First-principles data

RPBE on r2SCAN geometries predicts that dissolved Ir in MoC (space group P-6m2) (rich limits set by the pure elements or spontaneous vacancies, ignoring other compounds) (remark: the same calculation in r2SCAN missed its lab check; may not be converged with the cell's size; this route is in doubt) has an equilibrium activation energy of diffusion by C vacancies, from its most stable site (Mo-rich) of 8.01 eV and an equilibrium activation energy of diffusion by C vacancies, from its most stable site (C-rich) of 9.11 eV.